{"compound": "4H-SiC(1-100) with an overlayer of SiO2", "system": "added C atom (bonded to 1 O at 1.18 Å and 1 C at 1.46 Å with an angle of 132°; 1.1 Å into the amorphous SiO2 from the interface) at interstitial C (charge -1; spin moment 1 μB; 1.1 Å into the amorphous SiO2 from the interface) in a stack", "method": "HSE06", "remark": "one small model of the interface; includes a wider rearrangement of the stack; atoms move off their sites", "ground-state IAO charge of C [e]": 0.27}